1. (101)-oriented α-cristobalite SiO2 with a single-silanol surface concentration of 4.9 × 10¹⁴ cm⁻², C atom (in C16H41N4Nb; bonded to N and 3 C) of reacted Nb(NtBu)(NEt2)3 (turned into C16H41N4Nb (with H2 from the slab, on O)), surface concentration Γ = 0.61 nm⁻²: HSE06 ΔSCF on r2SCAN+rVV10 geometries (remark: its lab check passed, but had no case like this; other products may be lower) C 1s XPS binding energy referred to the vacuum level of the surface before adsorption and calibrated to a single measured peak 291.71 eV